| Crystal | Space group | Case | Method | Result |
|---|---|---|---|---|
| COS | R3m | - | TM | calculated Eg 5.01 eV |
| TiCo3Pt5 | Imm2, orthorhombic | - | r²SCAN | ρ 15.77 g/cm³; nearest-neighbor distance averaged over all atoms 2.650 Å; lattice parameter along the a axis 3.802 Å; length of lattice vector b 8.145 Å; c-axis length 8.162 Å; ⟨dNN⟩ (Pt site, 12-fold coordination) 2.717 Å |
| TaTiCo6 | Pmm2, orthorhombic | (001)-plane biaxial strain: -1% | GGA-PBEsol | electronic DOS in a window of about ±0.2 eV centered on the Fermi energy 1.135 states/eV per atom; spin polarization ratio near the Fermi energy -46.18 %; maximum local spin moment 0.981 μB; ΔE vs. the undeformed cell 2.910 meV/atom; average in-plane stress (tensile positive) -4.060 GPa |
| ZrTiWTe6 | P-31m, trigonal | - | r2SCAN+rVV10 | enthalpy of formation -0.55 eV per atom |
| InCrFCl2 | P4/mmm | spins parallel | r²SCAN | cell volume per atom 21.0 Å³ per atom |
| W4GaTe4Se4 | F-43m, cubic | - | MS1 | electronic DOS in a window of about ±0.4 eV centered on the Fermi energy 0.610 states/eV per atom |
| W2Mo2SeTe7 | P3m1 | - | GW (G0W0@r2SCAN) | calculated direct gap Eg,dir 0.850 eV |
| Be8HfTa3 | Fmmm | - | r²SCAN | enthalpy of formation -0.22 eV per atom |